DFT results

Within r2SCAN, magnesium substituting for germanium in A15 Cr3Ge (site fraction 1/8) is found to have a unit-cell parameter a of 4.557 Å, a mean dopant-site bond length (CN = 12) of 2.579 Å and a per-atom volume change ΔV/V0 of 0.726 %.

Vanadium at a substitutional site in hcp elemental ruthenium in P6_3/mmc (site fraction 1/36) was studied in r2SCAN, where its unit-cell parameter a equals 2.702 Å, its unit-cell parameter c equals 4.264 Å, its mean dopant-site bond length (CN = 12) equals 2.667 Å and its per-atom volume change ΔV/V0 equals -0.070 %.